First-principles data

| crystal | symmetry | system | functional | remark | surface energy [J/m2] |
|---|---|---|---|---|---|
| SmRh2Ge2 | I4/mmm | (100) surface, 8.2 Å film | PET-OMat-S (machine-learned potential) | - | 1.45 |
| PtFeO2 | R-3m | (11-20) surface, 6.9 Å film | WC | doubtful: it includes the strain energy of another functional's geometry | 1.28 |
| BeHgS2 | R3m | (11-20) surface, 5.6 Å film | HSE06 | - | 0.17 |
| (001) ScPdIn2 surface | #63 | 3.6 Å thin film | HSE12s | doubtful: it includes the strain energy of another functional's geometry | 1.37 |
| (0001) ScPd2In2 surface | #164 | 10.9 Å thin film | CHGNet 0.3.0 (machine-learned potential) | - | 0.31 |
| (110) SrCa2Zn3 surface | #123 | 10.4 Å thin film | PBEsol | - | 0.69 |
| (10-11) Co2Ag surface | #164 | 6.7 Å thin film | r²SCAN | - | 1.41 |
| (100) La2Ir2Ni surface | #71 | 8.5 Å thin film | LDA | doubtful: it includes the strain energy of another functional's geometry | 1.52 |
| (001) Zr2Ni7 surface | #12 | 17.9 Å thin film | r²SCAN | - | 2.38 |
| LaYPS | R3m | (11-20) surface, 6.1 Å film | PBEsol | - | 1.36 |
| IrIn2O6 | Pnnm | (001) surface, 17.4 Å film | HSE06 | doubtful: it includes the strain energy of another functional's geometry | 1.44 |
| Cs4TlCl5 | I4 | (110) surface, 7.6 Å film | PBEsol | - | 0.16 |
| MgNb2Ir3 | P4/mmm | (110) surface, 8.3 Å film | r²SCAN | - | 2.38 |
| (100) ZrNbN surface | #129 | 9.9 Å thin film | PBEsol | - | 2.46 |
| (10-10) BaPt3 surface | #166 | 7.9 Å thin film | LDA | doubtful: it includes the strain energy of another functional's geometry | 1.90 |
| GdMnO3 | Pnma | (001) surface, 10.6 Å film | PBEsol | not the ground state | 1.16 |
| (001) CrB-type MnB surface | - | 8.8 Å thin film | PBEsol | - | 3.52 |
| (010) TiV2C2 surface | #71 | 8.0 Å thin film | HSE06 | doubtful: it includes the strain energy of another functional's geometry | 2.43 |
| (110) NiVO4 surface | #15 | 9.0 Å thin film | BLYP | doubtful: it includes the strain energy of another functional's geometry | 0.71 |
| (010) Pt2GeBi surface | #57 | 10.9 Å thin film | PBEsol | - | 0.85 |
| Ag5In2Sn2 | P-1 | (010) surface, 10.2 Å film | HISS | doubtful: it includes the strain energy of another functional's geometry | 0.52 |
| (110) Ta3NbC surface | #12 | 12.5 Å thin film | PET-OMat-S (machine-learned potential) | - | 2.84 |
| (11-20) Ga2Al2NP3 surface | #160 | 5.5 Å thin film | HISS | doubtful: it includes the strain energy of another functional's geometry | 0.83 |
| (11-20) CdZn2S2Se surface | #160 | 3.9 Å thin film | HSE06 | - | 0.23 |